Simulation summary

CuPt-ordered InGaP2 (space group R3m), (01-18) surface, ending in InGaP over P, from the bulk band edges by HSE06 => electron affinity χ 3.91 eV
Ag2InGaTe2Se2 (space group C2), (11-1) surface, ending in Te over In, from the bulk band edges by r2SCAN+rVV10 => electron affinity χ 4.75 eV
Fe4O5 (space group Cmcm), (001) surface, ending in Fe over O and FeO, from the bulk band edges by r2SCAN+U => electron affinity χ 4.67 eV
weberite-type La<sub>3</sub>TaO<sub>7</sub>, (110) slab, terminated by a half layer of O, with O beneath, from the bulk band edges by HSE06 => electron affinity χ 1.32 eV
Rb3W2Cl9 (space group P63/mmc), (10-11) surface, ending in Cl over Rb, from the bulk band edges by HSE06 => electron affinity χ 2.24 eV
C<sub>14</sub>H<sub>10</sub>HgN<sub>6</sub>S<sub>2</sub> (space group C2/c), (20-1) slab, terminated by CNS (out of CHNS), with H (out of CH<sub>2</sub>), H (out of CH), a half layer of C, a half layer of C, Hg, HN, a half layer of C, a half layer of C, CHNS, C (out of CH), CH (out of CH<sub>2</sub>) and 2 N beneath, from the bulk band edges by r2SCAN+rVV10 => electron affinity χ 4.42 eV
Ag<sub>3</sub>Cu<sub>3</sub>P<sub>2</sub>S<sub>8</sub> (space group P1), (011) slab, Ag-terminated, with S and CuS beneath, from the bulk band edges by r2SCAN => electron affinity χ 3.75 eV
NaSr3TaO6 (space group R-3c), (11-20) surface, ending in 2 Sr over 2 O, from the bulk band edges by HSE06 => electron affinity χ -0.87 eV
Nb<sub>2</sub>Pd<sub>3</sub>S<sub>8</sub> (space group Pbam), (110) slab, Pd-terminated, with S, S and Nb beneath, from the bulk band edges by r2SCAN => electron affinity χ 4.90 eV
GdP<sub>5</sub> (space group P2<sub>1</sub>/m), (10-1) slab, terminated by 2 P, with GdP<sub>2</sub> beneath, from the bulk band edges by HSE06 => electron affinity χ 5.32 eV
SrAs<sub>2</sub>O<sub>6</sub> (space group P-31m), (10-10) slab, terminated by 2 O, with As beneath, from the bulk band edges by r2SCAN => electron affinity χ 4.56 eV
Sr<sub>6</sub>Pt(CN<sub>2</sub>)<sub>2</sub>N<sub>3</sub> (space group P2<sub>1</sub>2<sub>1</sub>2), (010) slab, N-terminated, with C, N and Sr beneath, from the bulk band edges by r2SCAN => electron affinity χ 2.88 eV
Cd<sub>2</sub>GeP<sub>4</sub> (space group Pnma), (001) slab, terminated by 2 P, with 2 Cd beneath, from the bulk band edges by r2SCAN => electron affinity χ 4.05 eV
Sr<sub>5</sub>Sb<sub>3</sub>F (space group I4/mcm), (001) slab, terminated by a half layer of SbF, with 2 Sr beneath, from the bulk band edges by r2SCAN+rVV10 => electron affinity χ 3.03 eV
La3Gd5O12 (space group I212121), (101) surface, ending in O over GdO, La2O2, GdO, O and GdO, from the bulk band edges by HSE06 => electron affinity χ 0.07 eV
Cr<sub>2</sub>Te<sub>4</sub>O<sub>11</sub> (space group P2<sub>1</sub>/c), (100) slab, O-terminated, with Te, O and O beneath, from the bulk band edges by r2SCAN+U => electron affinity χ 4.03 eV
huanzalaite (MgWO<sub>4</sub>), (010) slab, terminated by 2 O, with Mg beneath, from the bulk band edges by r2SCAN => electron affinity χ 3.47 eV
Tl<sub>2</sub>TiO<sub>3</sub> (space group Pnma), (101) slab, Tl-terminated, with Tl and O beneath, from the bulk band edges by HSE06 => electron affinity χ 2.25 eV
BaSeO<sub>3</sub> (space group P2<sub>1</sub>/m), (001) slab, O-terminated, with Se beneath, from the bulk band edges by HSE06 => electron affinity χ 0.96 eV
GaAl4Sb5 (space group Imm2), (010) surface, ending in GaSb over AlSb, from the bulk band edges by HSE06 => electron affinity χ 3.49 eV
Cs<sub>2</sub>MgCl<sub>4</sub> (space group Pnma), (001) slab, Cs-terminated, with 2 Cl beneath, from the bulk band edges by r2SCAN+rVV10 => electron affinity χ 0.98 eV
LaP<sub>7</sub> (space group P2<sub>1</sub>/c), (001) slab, P-terminated, with P, P and P beneath, from the bulk band edges by r2SCAN => electron affinity χ 4.59 eV
alpha-MnMoO<sub>4</sub>, (010) slab, terminated by 2 O (out of 6 O), with Mn, a half layer of Mo, 4 O (out of 6 O) and Mn<sub>2</sub>Mo<sub>2</sub>O<sub>4</sub> beneath, from the bulk band edges by r2SCAN+U => electron affinity χ 3.23 eV
MgIn<sub>2</sub>SnAs<sub>4</sub> (space group I-42m), (110) slab, MgSnAs<sub>2</sub>-terminated, with In<sub>2</sub>As<sub>2</sub> beneath, from the bulk band edges by HSE06 => electron affinity χ 4.43 eV
erlichmanite (OsS<sub>2</sub>), (111) slab, terminated by 3 S, with S beneath, from the bulk band edges by r2SCAN => electron affinity χ 6.17 eV
Np(P<sub>2</sub>S<sub>6</sub>)<sub>2</sub> (space group I4<sub>1</sub>/a), (110) slab, S-terminated, with 2 S, S, P, P and S beneath, from the bulk band edges by HSE06 => electron affinity χ 4.88 eV
Ca<sub>3</sub>Ga<sub>2</sub>N<sub>4</sub> (space group C2/c), (100) slab, terminated by a half layer of Ca, with CaN beneath, from the bulk band edges by HSE06 => electron affinity χ -0.80 eV
HfTiO<sub>4</sub> (space group I4<sub>1</sub>md), (100) slab, O-terminated, with HfTiO<sub>2</sub> beneath, from the bulk band edges by r2SCAN => electron affinity χ 4.65 eV
InSb(P<sub>2</sub>O<sub>7</sub>)<sub>2</sub> (space group Pna2<sub>1</sub>), (010) slab, O-terminated, with O and PO beneath, from the bulk band edges by HSE06 => electron affinity χ 5.85 eV
magnesioferrite (MgFe<sub>2</sub>O<sub>4</sub>), (310) slab, terminated by a half layer of FeO<sub>2</sub>, with O beneath, from the bulk band edges by HSE06 => electron affinity χ 4.01 eV
MgInAlF6 (space group P312), (2-1-14) surface, ending in MgInAlF6 over MgInAlF6, from the bulk band edges by r2SCAN => electron affinity χ 2.55 eV
Tl2Au2P2Se6 (space group C2/m), (010) surface, ending in 2 Se (out of AuSe2) over Au (out of AuSe2) and Tl2P2Se2, from the bulk band edges by HSE06 => electron affinity χ 4.20 eV